Computed values

Q: What does r2SCAN meta-GGA give for ScGaAl2N4 in Cmmm (at 12 GPa)?
A: The atomic volume is 9 A^3/atom.

Task: estimate the r2SCAN+D3(BJ) result for tetragonal Ag2CuPSe4 in I-4.
Answer: atomic volume 23 A^3/atom

Q: What does OFR2 give for orthorhombic lanthanum palladium germanide La2Pd2Ge in Immm?
A: The atomic volume is 22 A^3/atom.

Task: estimate the DFT (PBEsol) result for tetragonal intermetallic Ti2WIn in P4/mmm (+3% uniaxial strain along [110]).
Answer: atomic volume 17 A^3/atom

Q: What does r2SCAN meta-GGA give for TaFeIrAl in F-43m?
A: The atomic volume is 14 A^3/atom.

Q: What does MS0 give for rhombohedral magnesium zinc sulfide MgZn2S3 in R3m?
A: The atomic volume is 21 A^3/atom.

Q: What does LDA+U give for NaDyS2 in R-3m?
A: The atomic volume is 21 A^3/atom.

Q: What does HISS+SOC give for cubic intermetallic LaNiBi in F-43m?
A: The atomic volume is 25 A^3/atom.

Q: What does PET-OMat-S (machine-learned potential) give for rhombohedral CsScSeTe in R3m?
A: The atomic volume is 33 A^3/atom.

Task: estimate the SevenNet-0 (machine-learned potential) result for Mg2Hg2Te3Se in Cm.
Answer: atomic volume 34 A^3/atom

Q: What does r2SCAN meta-GGA give for monoclinic Au2SbTe in Cm?
A: The atomic volume is 24 A^3/atom.

Q: What does DFT (PBEsol) give for orthorhombic zinc mercury selenide Zn2HgSe3 in I2_12_12_1?
A: The atomic volume is 22 A^3/atom.